First-principles data

| Formula | Space group | System | Method | Remark | Result |
|---|---|---|---|---|---|
| InGaPSb | Pmm2 | +2% biaxial strain parallel to (100) | WC | - | energy relative to the unstrained cell 8.062 meV/atom; mean in-plane stress, positive in tension 2.313 GPa |
| Sn3Si6C | Imm2 | +3% biaxial (001) strain at constant perpendicular cell length | PET-OMat-S (machine-learned potential) | - | energy relative to the unstrained cell 19.38 meV/atom; mean in-plane stress, positive in tension 4.391 GPa |
| Ca2Co2BSi | Immm | -2% biaxial strain parallel to (100) | HSE06 hybrid DFT | doubtful | energy relative to the unstrained cell 7.665 meV/atom |
| GeSi2 | P-3m1 | +1% biaxial (0001) strain at constant perpendicular cell length | Tersoff (force field) | - | energy relative to the unstrained cell 2.878 meV/atom; mean in-plane stress, positive in tension 2.167 GPa |